Calculated properties

La3IrO7 (Cmcm) by r2SCAN => density 7.50 g/cm³, energy above the convex hull of competing phases -3 meV atom⁻¹, E_coh 6.39 eV per atom
Ni₂TiRe₂TeO₁₄ (P3) by r2SCAN+U+rVV10 => density 5.74 g/cm³
Ag₂In₈Sb₄As₃Te₃ (C2) by r2SCAN => density 5.68 g/cm³, energy above the convex hull of competing phases 57 meV atom⁻¹, E_coh 2.79 eV per atom, DOS(EF) 0.18 per eV per atom
Pr₂MgNiO₆ (P2₁/c) by r2SCAN => density 6.80 g/cm³, energy above the convex hull of competing phases -42 meV atom⁻¹
delafossite palladium cobaltate by r2SCAN => density 8.01 g/cm³, energy above the convex hull of competing phases -79 meV atom⁻¹, E_coh 4.70 eV per atom, DOS(EF) 0.12 per eV per atom
SrHfN₂ (P4/nmm) by r2SCAN => density 7.33 g/cm³, energy above the convex hull of competing phases -93 meV atom⁻¹, E_coh 6.05 eV per atom
ScTi₈O₆ (P2/c) by r2SCAN => density 4.73 g/cm³, energy above the convex hull of competing phases 38 meV atom⁻¹, E_coh 6.27 eV per atom, DOS(EF) 0.25 per eV per atom
ZnIn₂SnSb₄ (I4̄2m) by r2SCAN+rVV10 => density 5.69 g/cm³, energy above the convex hull of competing phases 5 meV atom⁻¹, E_coh 2.84 eV per atom